DFT results

fluorinated monoclinic HfO₂(1̄11) at a coverage of 18.3 F nm⁻², recoil ejection of HfF from the surface, kick along the outward surface normal applied to HfF as a unit, 3 Hf-O and 4 Hf-F surface bonds, Hf 1.78 Å beneath the topmost atom, 1.31 nm² supercell, T = 0 K | r2SCAN molecular dynamics (remark: not checked against measurements; it probably comes clear as an ion, and the cost of making it neutral is counted; may be off, as the trajectory didn't conserve energy well; the threshold for a recoil of one of its atoms alone could be quite different) | threshold kick energy for the Hf to escape as HfF₃ 13.5 eV